{"compound": "cubic MgVO₂", "space_group": "Fd3̄m", "method": "r²SCAN+U", "mean on-site interatomic force constant (IFC) for Mg [N/m]": 179, "mean on-site interatomic force constant (IFC) for V [N/m]": 244, "mean on-site interatomic force constant (IFC) for O [N/m]": 193}